First-principles data

formula & symmetry & case & theory & remark & specific surface energy [J m⁻²] \\
\hline
orthorhombic Zn4Sb2Te3 & P21212 & (015) surface & r2SCAN+rVV10 & may be polar & 0.5 \\
tetragonal Cs2HgSiTe4 & I-42m & (110) surface, alt. termination & r2SCAN+rVV10 & may be polar & 0.5 \\
cubic ordered IrSn1.75Ge0.25 & P-43m & (111) surface & r²SCAN & - & 0.8 \\
tetragonal ScMgAl2 & P42/mmc & (116) surface & r2SCAN+rVV10 & - & 1.5 \\
tetragonal NbGeSb & P4/nmm & (001) surface & r2SCAN+rVV10 & - & 1.2 \\
monoclinic TlBi3Te2I6 & Pc & (210) surface & r2SCAN+rVV10 & - & 0.2 \\
alpha-NaSbS2 & - & (001) surface & r²SCAN & - & 0.2 \\
cubic BiRhSe & P213 & (100) surface & r2SCAN+rVV10 & - & 1.1 \\
monoclinic Hg3Se2S & C2 & (110) surface & r2SCAN+rVV10 & - & 0.3 \\
NiAs-type MgPo & - & (10-13) surface & r2SCAN+rVV10 & - & 0.5 \\
hexagonal SrPtAg4 & P-6m2 & (20-21) surface & PBEsol & - & 1.0 \\
rhombohedral ordered La2Sn1.5Ge0.5O7 & R-3m & (10-17) surface & r²SCAN & may be polar & 1.4 \\
orthorhombic Cd5Ga2Sb2S5 & Imm2 & (010) surface & r2SCAN+rVV10 & - & 0.5 \\
orthorhombic ZnCoS2 & Pmc21 & (010) surface & r²SCAN & - & 0.5 \\
cubic Cs2NaSbCl6 & - & (210) surface & r2SCAN+rVV10 & - & 0.3 \\
triclinic LiLa3Y3Al3Se14 & P1 & (10-1) surface & r2SCAN+rVV10 & - & 0.8 \\
monoclinic RuP4 & C2/c & (10-2) surface & r²SCAN & - & 1.2 \\
trigonal Fe2Ni & P-3m1 & (12-31) surface & r²SCAN & - & 2.4 \\
tetragonal Cs2AuH2I & P4/mmm & (310) surface & r2SCAN+rVV10 & - & 0.3 \\
Cs3Al3OSe4S & P-1 & (100) surface & r²SCAN & - & 0.1 \\
cubic Zr4Pt2N & Fd-3m & (211) surface & r²SCAN & - & 2.1 \\
tetragonal CsBa2SiO4F & I4/mcm & (112) surface & r²SCAN & may be polar & 1.0 \\
rhombohedral PaNb3O6 & R-3 & (10-11) surface & r²SCAN & - & 0.9 \\
orthorhombic Mo2Ir3B5 & Imm2 & (121) surface & r²SCAN & - & 2.8 \\